Simulation summary

compound & symmetry & theory & result \\
\hline
orthorhombic Ba$_2$SnTeSe$_5$ & Cmc2$_1$, No. 36 & r2SCAN+rVV10 & average Ba Bader charge 1.48 e; average Sn Bader charge 1.07 e; average Te Bader charge 0.51 e; average Se Bader charge -0.91 e \\
orthorhombic FePt$_6$Cu$_5$ & Immm, No. 71 & r²SCAN & average Fe Bader charge 0.99 e; average Pt Bader charge -0.48 e; average Cu Bader charge 0.38 e \\
ramanite-(Cs) (CsB$_5$O$_6$(OH)$_4$·2H$_2$O) & - & r2SCAN+rVV10 & average Cs Bader charge 0.92 e; average H Bader charge 0.64 e; average B Bader charge 2.43 e; average O Bader charge -1.52 e \\
tetragonal Ti$_2$VSb & P4$_2$/mmc, No. 131 & r²SCAN & average Ti Bader charge 0.72 e; average V Bader charge 0.26 e; average Sb Bader charge -1.70 e \\
tetragonal Ba$_2$Cu$_3$AuSb$_4$ & P-4m2, No. 115 & r²SCAN & average Ba Bader charge 1.29 e; average Cu Bader charge -0.08 e; average Au Bader charge -0.69 e; average Sb Bader charge -0.41 e \\
orthorhombic Ti$_3$PtO & Cmcm, No. 63 & r²SCAN & average Ti Bader charge 1.30 e; average Pt Bader charge -2.37 e; average O Bader charge -1.52 e \\
rhombohedral Co$_3$B$_7$O$_{13}$Cl & R3c, No. 161 & r2SCAN+U & average Co Bader charge 1.44 e; average B Bader charge 2.44 e; average O Bader charge -1.59 e; average Cl Bader charge -0.70 e \\
Ta3Fe2Ru & P4/mmm & r²SCAN & average Ta Bader charge 0.93 e; average Fe Bader charge -0.77 e; average Ru Bader charge -1.26 e \\
tetragonal Eu$_2$GeMoO$_8$ & I-4, No. 82 & r²SCAN & average Eu Bader charge 2.18 e; average Ge Bader charge 2.45 e; average Mo Bader charge 2.80 e; average O Bader charge -1.20 e \\
triclinic C$_{10}$H$_9$FN$_2$O$_4$ & P-1, No. 2 & r2SCAN+rVV10 & average C Bader charge 0.41 e; average H Bader charge 0.10 e; average O Bader charge -0.84 e; average N Bader charge -0.46 e; average F Bader charge -0.68 e \\
rhombohedral NiPdTe$_6$ & R-3, No. 148 & r2SCAN+rVV10 & average Ni Bader charge 0.06 e; average Pd Bader charge -0.19 e; average Te Bader charge 0.02 e \\
triclinic Y$_{11}$Ir$_5$O$_{28}$ & P1, No. 1 & r²SCAN & average Y Bader charge 2.25 e; average Ir Bader charge 1.98 e; average O Bader charge -1.24 e \\
hexagonal Sc$_2$Tl & P6$_3$/mmc, No. 194 & r²SCAN & average Sc Bader charge 1.24 e; average Tl Bader charge -2.48 e \\
cubic ScMgAg$_2$ & Fm-3m, No. 225 & r²SCAN & average Sc Bader charge 1.55 e; average Mg Bader charge 1.53 e; average Ag Bader charge -1.54 e \\
rhombohedral Tl$_3$Y$_3$TiS$_8$ & R-3m, No. 166 & r2SCAN+rVV10 & average Tl Bader charge 0.65 e; average Y Bader charge 2.01 e; average Ti Bader charge 1.91 e; average S Bader charge -1.23 e \\
tetragonal LaCePd$_6$ & P4/mmm, No. 123 & r²SCAN & average La Bader charge 1.47 e; average Ce Bader charge 1.50 e; average Pd Bader charge -0.49 e \\